Simulation summary

r²SCAN gives Sc3Ga2N5 in I-4m2 (-3.6% biaxial strain in the (001) plane, other dimensions held) a computed band gap of 2.27 eV.